Formula	Symmetry	Method	Minimum plutonium–oxygen bond distance d_min [Å]	Minimum lithium–oxygen bond distance d_min [Å]	Minimum rubidium–oxygen bond distance d_min [Å]
Rb4LiPu3O12	I4/m	r2SCAN+U	1.85	2.41	3.03